DFT results

When substitutional Si on the Al site next to substitutional Zn on the Al site in w-AlN (charge state +1, C1 symmetry) is calculated with PBEsol at r2SCAN's lattice, the average distance between the defect Si atom and 4 neighboring N atoms is 1.774 Å.